## ScMnSi(001) surface in P4/nmm, 13.3 Å film
MACE-MPA-0 (machine-learned potential) results
surface energy γ: 0.93 J/m^2

## orthorhombic perovskite CdSnO3(100) surface, 5.6 Å film
HSEsol results
remark: doubtful: it includes the strain energy of another functional's geometry
surface energy γ: 1.23 J/m^2